Crystal  Space group  Case  Theory  Surface energy γ [J/m^2]
TbRh2Si2  I4/mmm  (103) surface, ending in Rh over Si  r2SCAN meta-GGA  1.74